Computed values

non-crystalline In–Ga–Zn oxide with [In]:[Ga]:[Zn] = 2:3:1, O atom (bonded to 1 In and 2 Ga; to 1 In, 2 Ga and 1 Zn without the defect; 2.62 Å from the defect) at an O vacancy with one H 6.0 Å away (charge -1; as H on metal; the missing O was bonded to 1 In and 2 Ga; the metals nearest to the vacant site are In at 2.0 Å, Zn at 2.3 Å, Ga at 2.5 Å, Ga at 3.0 Å and In at 3.1 Å) by LAK on r²SCAN geometries (remark: such values missed their lab check; a learned potential made the glass; it may ionize in a larger cell; metals trap two of the electrons, and in HSE06 such forms are almost never as stable as charge +1) => ¹⁷O quadrupole coupling C_Q (eQV_zz/h) 3.82 MHz
amorphous Nb2O5, reaction Nb-O + CH3OH → Nb-OCH3 + H-O of one molecule with one Nb-O bond, at one 1.8 Å bond picked for a low product, with the attacked Nb bonded to 5 O, and the leaving O to 2 Nb at an angle of 142° to the bond by transition-state theory on r²SCAN+rVV10 (remark: not checked against measurements; a learned potential made the glass; other bonds change too; the search is unsure in glasses with a metal; the attacked bond doesn't fully break; no tunnelling or back reaction) => log10 rate coefficient (s⁻¹, molecule already at the bond, 400 °C) 7.0, log10(r/s⁻¹) for the per-bond rate r at 400 °C and an equilibrium gas pressure of 1 bar 0.6, log10 rate coefficient (s⁻¹, molecule already at the bond, 900 °C) 9.7, log10(r/s⁻¹) for the per-bond rate r at 900 °C and an equilibrium gas pressure of 1 bar 1.9
single Cu adatom on monolayer WSe2 under 3% of biaxial tension by HSE06//r²SCAN+rVV10 (remark: the same calculation in r2SCAN+rVV10 missed its lab check on barriers) => ΔE_hop, easy direction 0.188 eV
antipolar Pbca phase of ZrO2 with Mg substituted on 6.25% of the cation sites and 3.12% of the O sites vacant for charge compensation, lattice-matched to the polar phase's (001) plane under -2% biaxial strain, own minimum-energy orientation, cation disorder from a single Zr30Mg2O62 SQS by DFT (PBEsol) (remark: not checked against measurements) => energy relative to the monoclinic film 3.7 meV per formula unit
amorphous ternary oxide containing indium and zinc in a mole ratio of 1 to 2, Zn atom (with a share of the trapped electrons; neighbours O at 2.00, 2.00 and 2.15 Å; nearest metal Zn at 2.35 Å; 3.92 Å from the defect) at interstitial H (charge -1; as a hydroxyl; nearest metals Zn at 2.2 Å, In at 2.5 Å, Zn at 2.5 Å, Zn at 2.6 Å and Zn at 2.7 Å) by r2SCAN meta-GGA (remark: such values missed their lab check; a learned potential made the glass; it may ionize in a larger cell; metals trap two of the electrons, and in HSE06 such forms are almost never as stable as charge +1; includes a lasting rearrangement of the glass; the sign means little, as η is near 1) => ⁶⁷Zn NMR quadrupolar coupling parameter C_Q 19.5 MHz, quadrupole asymmetry parameter η 0.85
α-cristobalite SiO2(101) surface with 4.9 single silanol groups per nm², band of the antisymmetric C-H stretch of CH3 bonded to In (4 modes per cell) at the reacting site after the step O-SiMe3* + InMe3 → O-InMe2* + SiMe4 (earlier: SiMe3(NMe2) binds at O-H and loses NMe2 as HNMe2), slab model with a cell area of 1.6 nm² by r²SCAN+rVV10 (remark: such values missed their lab check in r2SCAN+rVV10; the product may have lower forms) => lowest harmonic normal-mode frequency within the band 3127 cm-1, harmonic wave number of the uppermost mode in the band 3138 cm-1
gaseous GaMe2(NHMe), name: dimethyl(methylamido)gallium by G0W0@ωB97X-D3(BJ)//ωB97X-D3(BJ) (remark: not checked against measurements) => ionization energy of occupied level 2, counted from the highest, degenerate levels grouped 10.0 eV, ionization energy of occupied level 3, counted from the highest, degenerate levels grouped 10.9 eV, ionization energy of occupied level 4, counted from the highest, degenerate levels grouped 13.2 eV, ionization energy of occupied level 5, counted from the highest, degenerate levels grouped 13.8 eV, ionization energy of occupied level 6, counted from the highest, degenerate levels grouped 14.5 eV, ionization energy of occupied level 7, counted from the highest, degenerate levels grouped 14.5 eV
amorphous Ga2O3, O atom (bonded to 3 Ga; 3.69 Å from the defect) at an O vacancy holding one H (charge +1; as H on metal; the missing O was bonded to 3 Ga; nearest metals Ga at 1.9 Å, Ga at 2.2 Å, Ga at 2.2 Å, Ga at 3.2 Å and Ga at 3.4 Å) by HSE06 on r²SCAN geometries (remark: such values missed their lab check; a learned potential made the glass) => ¹⁷O quadrupole coupling C_Q (eQV_zz/h) 5.80 MHz
O segregant at the N-terminated Rh(111)/WC-type TaN(0001) coincidence interface, most stable interstitial configuration, interfacial area of 1.00 nm² per solute, 16:13 surface-cell matching, rotated 13.9°, strains of 1.5% and 1.5% applied to TaN by r2SCAN meta-GGA (remark: not checked against measurements; an idealized interface, with no sites tried inside the TaN) => energy change on moving the solute from an interstitial site in bulk Rh to the segregation site -0.45 eV
hexagonal boron nitride, Be dopant on a B site adjacent to a Si dopant on a B site (BeB–SiB), at the measured lattice, charge +1, spin 1/2, about C1 symmetry, nucleus: B with 3 N at 1.42 to 1.46 Å, 1.46 Å from the atom with the most spin by PBEsol on HSE06 geometries => a_iso(¹¹B) -9.33 MHz, b(¹¹B) (A∥ = a + 2b) 1.59 MHz, e²qQ/h for ¹¹B 3.49 MHz, spin-up minus spin-down electron count in the atom's Voronoi cell -0.002 electrons
monoclinic hafnia, Ti dopant on a Hf site adjacent to a Zr dopant on a Hf site (TiHf–ZrHf), charge -1, spin 1/2, about C1 symmetry, nucleus: Zr with 7 O at 2.03 to 2.29 Å, part of the defect, 3.85 Å from the atom with the most spin by DD-PBE0 on HSE06 geometries (remark: hardly checked against measurements for such a metal; the isotropic part is numerically unsure by about 3 MHz; the isotropic part lacks core polarization) => isotropic hyperfine parameter a for zirconium-91 0.00 MHz
HZO (HfZrO4) in #7, Y dopant on a Zr site adjacent to an O vacancy (YZr–VO), polar orthorhombic phase, Hf and Zr in alternate (001) planes, charge 0, spin 1/2, on the O site with 1 Hf and 2 Zr at a mean 2.11 Å, about C1 symmetry, nucleus: Zr with 6 O at 2.01 to 2.25 Å, 3.59 Å from the atom with the most spin by r²SCAN on HSE06 geometries (remark: the isotropic part is numerically unsure by about 3 MHz; the isotropic part lacks core polarization; in a test radical the isotropic part was over 25% off the all-electron value) => isotropic hyperfine parameter a for zirconium-91 -38.1 MHz